{"formula": "SnMo6Se8", "sg": "R-3", "case": "(11-20) surface, ending in half a plane of Se over half a plane of Se and Mo", "xc": "r2SCAN", "surface formation energy [J m⁻²]": 0.4}
{"formula": "Ti6Mn5Si", "sg": "Pmmn", "case": "(011) surface, ending in Si over 2 Ti", "xc": "r2SCAN", "surface formation energy [J m⁻²]": 2.1}
{"formula": "CaKBr3", "sg": "Pnma", "case": "(001)-oriented surface, 2 Br termination above Br", "xc": "r2SCAN+rVV10", "surface formation energy [J m⁻²]": 0.4}
{"formula": "CsCoCl3·2H2O", "sg": "Pcca", "case": "(100) surface, ending in half a plane of CsCl over H", "xc": "r2SCAN+U", "surface formation energy [J m⁻²]": 0.2}
{"formula": "Magnéli phase V7O13", "case": "(001)-oriented surface, O termination above V2O, O and O", "xc": "r2SCAN", "surface formation energy [J m⁻²]": 1.3}
{"formula": "Al2SiTe", "sg": "I-42d", "case": "(001)-oriented surface, half a layer of Al termination above SiTe", "xc": "r2SCAN+rVV10", "surface formation energy [J m⁻²]": 1.1}
{"formula": "C9H4FeN2O4", "sg": "P21/c", "case": "(10-2)-oriented surface, OH termination above H", "xc": "r2SCAN+rVV10", "surface formation energy [J m⁻²]": 0.2}
{"formula": "Au5Sr", "sg": "P6/mmm", "case": "(11-21)-oriented surface, half a layer of Au termination above SrAu4", "xc": "r2SCAN", "surface formation energy [J m⁻²]": 0.8}
{"formula": "Cu4La3P4O2", "sg": "I4/mmm", "case": "(101)-oriented surface, P termination above Cu and La", "xc": "r2SCAN", "surface formation energy [J m⁻²]": 1.1}
{"formula": "Heusler AlHfNi2", "sg": "Fm-3m", "case": "(100)-oriented surface, half a layer of Ni termination above HfAl", "xc": "r2SCAN", "surface formation energy [J m⁻²]": 2.5}
{"formula": "TaIr", "sg": "Pmma", "case": "(100) surface, ending in TaIr over TaIr", "xc": "r2SCAN", "surface formation energy [J m⁻²]": 2.4}
{"formula": "Ba3AlO", "sg": "Pm-3m", "case": "(100) surface, ending in half a plane of Ba2O over BaAl", "xc": "r2SCAN+rVV10", "surface formation energy [J m⁻²]": 0.7}